Computed values

Bi4As3Se in Pm, #6 was studied in r²SCAN+rVV10, where its mean atomic volume equals 27.7 Å³ per atom.
Fe5Ni6Si in C2/m, #12 was studied in r²SCAN, where its compression modulus equals 194 GPa.
Within r²SCAN, the (21-31) surface of Zr2TaB6 in P6/mmm is found to have a work function Φ of 3.90 eV.
Within HSE, Sr8Al11SbO24Se2 in P-4, #81 is found to have a mean atomic volume of 18.0 Å³ per atom.
Within r²SCAN, K2Ag4In3 in C2/m, #12 is found to have a formation enthalpy of -0.03 eV/atom.
Within r²SCAN+rVV10, CdSc2Te4 in Fd-3m, #227 is found to have a formation enthalpy of -1.17 eV/atom.
Within the study of adsorption in HSE06 (starting from r²SCAN's structures), a (001) slab of raspite (PbWO4) is found to have a ΔE_ads(OH) at the HSE06 level of 2.46 eV.
elpasolite Cs2LiYCl6 was studied in an optimally tuned hybrid (PBE-based), where its tuned short-range Hartree–Fock exchange fraction equals 46.6 % and its spatial spread of the Wannier orbital on which the hybrid functional is tuned equals 1.74 Å².
Within r²SCAN, Na2ZnS2 in Ibam, #72 is found to have a modulus of rigidity of 16 GPa and a Young's modulus (Y) of 41 GPa.
Within r²SCAN+rVV10, the (310) Mg4VO5 surface in I4/m, #87 is found to have a specific surface energy of 1.35 J/m2.
Within r²SCAN, the (110) Ti4MnRu3 surface in P4/mmm, #123 is found to have a specific surface energy of 2.54 J/m2.
AgHgBr3 in Cmc21, #36 was studied in HSE, where its computed band gap Eg equals 2.09 eV.
Within G0W0@r²SCAN, AgAsF6 in R-3, #148 is found to have a computed G₀W₀ gap of 6.49 eV.
Within r²SCAN, Ag2HgGeSe4 in I-4, #82 (elements: metals) is found to have a lowest energy change on exchanging the positions of two dissimilar atoms of 0.17 eV.
AgZn2GaS4 in I-42m, #121 was studied in HSE, where its computed band gap Eg equals 2.77 eV.
TaS3 in C2/m, #12 was studied in r²SCAN+rVV10, where its net spin moment equals 0.00 Bohr magnetons per atom.
BaIn2Te2Se2 in F222, #22 was studied in r²SCAN+rVV10, where its formation enthalpy equals -1.06 eV/atom.
the (0001) CdHfO3 surface in R-3, #148 was studied in r²SCAN, where its E_vac − E_VBM equals 6.04 eV.
The (110) surface of Co16CuSi15 in Fm-3m was studied in r²SCAN, where its specific surface energy equals 1.38 J/m2.
Within r²SCAN, W11Al4 in P42/mnm, #136 is found to have a net spin moment of 0.00 Bohr magnetons per atom.
Within r²SCAN, Th3Ni4Ge4 in Immm, #71 is found to have a crystallographic density Dx of 9.94 g/cm3, an E_compound − E_competing phases of -10 meV atom⁻¹, a cohesive energy of 5.51 eV/atom and a total DOS at the Fermi energy of 0.63 per eV per atom.
Within r²SCAN+U, Ba5SrLa2Fe4O15 in Cc, #9 (remark: the magnetic order is undecided) is found to have a maximum on-site magnetic moment of 3.86 Bohr magnetons, a magnetization of 0.27 T and an energy by which FM order is favored over the best competing order of -65 meV per magnetic atom.
Within r²SCAN, La3VSi6O18 in P1, #1 is found to have a crystallographic density Dx of 3.99 g/cm3, an E_compound − E_competing phases of 86 meV atom⁻¹ and a cohesive energy of 6.59 eV/atom.
the (210) perovskite SrIrO3 surface was studied in r²SCAN, where its specific surface energy equals 1.19 J/m2.